Simulation summary

r2SCAN gives SrAuHg4(11-21) surface in No. 174 a surface energy γ of 0.38 J m⁻².

r2SCAN predicts that the (211) surface of K2Sn2Se3 in I213 has a surface energy γ of 0.23 J m⁻².

r2SCAN predicts that hexagonal ErGaO3(11-20) surface has a surface energy γ of 0.99 J m⁻².

r2SCAN predicts that Ir3ZnGa4(103) surface in No. 118 has a surface energy γ of 1.33 J m⁻².

r2SCAN gives the (001) surface of Cs2LuGaO4 in P1 (remark: may be polar) a surface energy γ of 0.73 J m⁻².

r2SCAN predicts that SrCo2Al9(112) surface in No. 141 (spin-paired calculation) has a surface energy γ of 1.08 J m⁻².

r2SCAN+rVV10 gives the (001) surface of AlSb3O6 in P21 a surface energy γ of 0.28 J m⁻².

r2SCAN+rVV10 predicts that BaCu2O4(012) surface in No. 69 has a surface energy γ of 0.51 J m⁻².

r2SCAN predicts that Ti5Ta7C8(10-14) surface in No. 160 has a surface energy γ of 2.63 J m⁻².

r2SCAN predicts that the (010) surface of Sr4Si4C3 in P21 (remark: may be polar) has a surface energy γ of 0.55 J m⁻².

PBEsol predicts that BeAlCrSe4(001) surface in No. 74 (remark: may be polar) has a surface energy γ of 0.64 J m⁻².

r2SCAN+rVV10 predicts that chalcopyrite-type CuPN2(101) surface (remark: may be polar) has a surface energy γ of 2.04 J m⁻².

r2SCAN predicts that CaPrMgFeO6(11-1) surface in No. 4 (remark: may be polar) has a surface energy γ of 1.57 J m⁻².

r2SCAN gives the (001) surface of Zn2Sb3As in P41 a surface energy γ of 0.35 J m⁻².

r2SCAN predicts that CaPd5(10-10) surface in No. 191 has a surface energy γ of 1.38 J m⁻².

r2SCAN+rVV10 gives Mg6Nb2Zn(001) surface in No. 129 a surface energy γ of 0.85 J m⁻².